Computed values

1. LiSi2P3 (space group Imm2, orthorhombic), [001], [100] shear strain component = +1.5%: rev-vdW-DF2 computed smallest direct gap 0.312 eV
2. CaF2-type cobalt disilicide, [110], [001] shear strain component = +4.5%: GFN1-xTB (tight binding) elastic strain energy 4.935 meV per atom, stress in shear 2.476 GPa
3. Lu2Ti2O7 (space group C2/m), -3% uniaxial strain along [001]: r2SCAN (remark: without LO-TO splitting) highest phonon wavenumber at q = 0 (without LO–TO splitting) 869 cm-1
4. HfPt2Ag (space group P4/mmm, tetragonal): rev-vdW-DF2 computed band gap Eg 0.00 eV
5. Sr2BiSbO6 (space group C2/m, monoclinic): PBEsol GH 46.15 GPa, VRH Young's modulus 123.8 GPa, maximum zone-centre vibrational frequency of the computational cell 653.9 cm-1, Hill-averaged Poisson ratio 0.341, polycrystalline longitudinal elastic wave velocity vl 5.302 km/s, speed of sound (shear waves, polycrystal) 2.603 km/s
6. TeSe2 (space group R-3m): LDA volume per atom 26.0 Å³/atom
7. ordered Mg0.5Hg0.5SnP2 (space group I-4, tetragonal): PBEsol K0 63 GPa
8. Ba3Cr2S6 (space group I4/mmm, tetragonal): HSE06 E_form -1.68 eV/atom